Compound, Symmetry, Case, Theory, Remark, Result
BeBaAsH, P3m1, -, PBEsol+D3(BJ), -, hole mass (harmonic mean over directions) 1.835 m_e
barium lanthanum oxide Ba3La4O9, R3, -, r²SCAN, -, mean electron effective mass 0.65 m_e
SrCaPt2Mg, Imm2, -, GGA-PBEsol, -, bulk modulus 70 GPa
RbAcS2, P63/mmc, -, optB86b-vdW, -, formation energy -2.05 eV/atom
Rb3YI6, R-3, -, rMS-RPBEl, -, volume 58.4 Å³/atom
ordered AlAs0.8Sb0.2, I-4, -1.6% uniaxial strain along [001], r²SCAN, -, lattice constant a 9.178 Å; lattice constant c 5.685 Å; density 3.859 g/cm³; mean distance to the nearest neighbour 2.477 Å; shortest distance from As to its first shell of neighbours 2.458 Å; longest distance from As to its first shell of neighbours 2.470 Å
calcium tungsten fluoride CaWF6, Fm-3m, -, PET-MAD-S 1.6 (machine-learned potential), -, bulk modulus 63 GPa
HfNb, Fd-3m, -, GGA-PBEsol, -, density 11.72 g/cm³; mean distance to the nearest neighbour 2.923 Å; lattice constant a 6.751 Å; mean distance from the Hf site to its 8 nearest neighbours 2.923 Å
K4SiGeP4, I222, -, GGA-PBEsol, -, volume 27.2 Å³/atom
ordered CsK0.5Rb0.5PtC2, Cm, -, SCAN0, -, calculated band gap 2.65 eV
ScTiAu2 intermetallic, Pmma, -, rMS-RPBEl, -, calculated band gap 0.00 eV
Cd3Zn3SeTe5, P3m1, -, HSE, -, volume 31.1 Å³/atom
indium gallium arsenide InGa2As3, C222, -, PET-MAD-S 1.6+D3(BJ) (machine-learned potential), -, volume 24.2 Å³/atom
manganese iron nickel germanide Mn3FeNi2Ge2, Fmmm, -, r²SCAN, -, volume 12.3 Å³/atom
barium platinum phosphide Ba4PtP, P2/m, +1% biaxial strain in the (010) plane, r²SCAN, without LO-TO splitting, highest zone-center phonon frequency 207 cm-1
molybdenum monoarsenide, P-6m2, -, DFT-LDA, without LO-TO splitting, highest zone-center phonon frequency 304 cm-1
TaCu2Zn3 intermetallic, P4/mmm, -, GGA-PBEsol, -, volume 13.3 Å³/atom
NaGaP2Se3S3, P1, -, mBJ, -, calculated band gap 2.36 eV
potassium hafnium nitride KHf2N3, P-3m1, -, evGW0@PBEsol, -, calculated smallest direct gap 3.510 eV
InB5P4As2, P3m1, -, GGA-PBEsol, without LO-TO splitting, highest zone-center phonon frequency 776 cm-1
ruthenium dinitride, Pnnm, -, PET-OMAD-S (machine-learned potential), without LO-TO splitting, highest zone-center phonon frequency 986 cm-1
niobium gallium antimonide Nb2GaSb3, P-4m2, -, GGA-PBEsol, -, elastic constant C33 276.5 GPa; elastic constant C44 79.88 GPa; Poisson's ratio (Hill average) 0.226; longitudinal speed of sound in a polycrystal 5.285 km/s; transverse speed of sound in a polycrystal 3.145 km/s; elastic Debye temperature 382.3 K
Rh2ZnSi2, P4/mbm, -, HISS, doubtful: it relaxed to a cell whose proportions differ from the given one's by over 8%, density of states within about 0.2 eV of the Fermi level 0.115 states/eV per atom
HgLi2GeS2Se2, C2, -, GGA-PBEsol, -, transverse speed of sound in a polycrystal 1.810 km/s; elastic Debye temperature 214.3 K